First-principles data

Within LDA, SnIn2Te4 (space group R-3m) is found to have a formation energy from the elements of -0.28 eV/atom.
Within SevenNet-l3i5 (machine-learned potential), Ta2Cl (tantalum chloride) (space group No. 12) is found to have a lowest zone-centre optic mode frequency (negative when imaginary) of -95.82 cm⁻¹.
half-Heusler LiInSn (space group F-43m) was studied in PBEsol, where its lowest zone-centre optic mode frequency (negative when imaginary) equals 157.0 cm⁻¹.
Within PBEsol, MgZn5O6 (magnesium zinc oxide) (space group No. 156) is found to have a V/N of 11.8 A^3/atom.
alpha-gallium(III) nitride was studied in GFN1-xTB (tight binding), where its lowest zone-centre optic mode frequency (negative when imaginary) equals 97.12 cm⁻¹.
calomel (dimercury dichloride) was studied in r²SCAN+rVV10, where its calculated smallest valence-to-conduction band gap at the same k-point equals 3.266 eV.
A sheet of PbCl2 (+4.5% biaxial strain in its plane) was studied in PBE, where its ionization potential (IP) equals 7.41 eV.
Within r2SCAN, Cu2ZnSnS3Se (space group No. 1) ([010] axis strained uniaxially by +3.6%) is found to have a cell length a of 5.405 Å, a length of lattice vector b of 5.685 Å, a unit cell dimension c of 6.676 Å, a mass density of 4.860 g/cm³, an average nearest-neighbour interatomic distance of 2.344 Å and a shortest bond length from Zn to its first coordination sphere of 2.344 Å.
Within PBEsol, Ta2NbC3 (space group Immm) (on the lattice of Ta2VC3) is found to have an average nearest-neighbour interatomic distance of 2.170 Å and an average distance from the Nb site to its 6 nearest neighbors of 2.185 Å.
SnSi5C6 (space group No. 156) was studied in PBE, where its hole effective mass (harmonic mean over directions) equals 0.617 m_0.
Y-211 (space group No. 71) was studied in r2SCAN, where its calculated energy band gap equals 0.00 eV.
Within r²SCAN+D3(BJ), Janus SnSSe (remark: doubtful: it includes the strain energy of another functional's geometry) is found to have a formation energy from the elements of -0.51 eV/atom.